Simulation summary

Compound & System & Functional & Remark & Net s spin on the atom (in its PAW sphere) [electrons] & Net p spin on the atom (in its PAW sphere) [electrons] \\
\hline
melt-quenched amorphous InGaZnO4 (quench rate 3 K/ps) & O atom (neighbours Ga at 1.85 Å (which has 5 O), Zn at 2.07 Å (5 O), In at 2.12 Å (6 O); H at 2.16 Å; 2.16 Å from the defect) at interstitial H (charge 0; as H on metal; nearest metals Zn at 1.8 Å, Ga at 2.2 Å, Zn at 2.4 Å, Zn at 2.6 Å and Ga at 2.7 Å) & r2SCAN & a learned potential made the glass; this form is never the stable one in HSE06 & 0.005 & 0.136 \\